First-principles data

| Crystal | Space group | Method | E<sub>f</sub> [eV atom⁻¹] |
|---|---|---|---|
| monoclinic Ga<sub>2</sub>Al<sub>4</sub>P<sub>3</sub>Sb<sub>3</sub> | Pm, monoclinic | PBE+D3(BJ) | -0.2 |
| monoclinic Cs<sub>4</sub>BiNbBr<sub>4</sub>Cl<sub>8</sub> | C2/m, monoclinic | MACE-MPA-0 (machine-learned potential) | -1.6 |